First-principles data

crystal	symmetry	method	n-type DOS effective mass [m₀]	effective conduction band density of states (300 K) [cm⁻³]	splitting between the lowest and second-lowest conduction bands [eV]	valence-band hole effective mass [m₀]	m<sub>dh</sub>* [m₀]	effective valence band density of states (300 K) [cm⁻³]
C11H15N5S	P-1	r²SCAN+rVV10	5.5	3.2e+20	0.00	5.3	4.4	2.3e+20
Hg<sub>3</sub>Nb<sub>2</sub>(SO<sub>4</sub>)F<sub>10</sub>	#43	r²SCAN+rVV10	4.2	2.2e+20	0.00	2.3	4.3	2.3e+20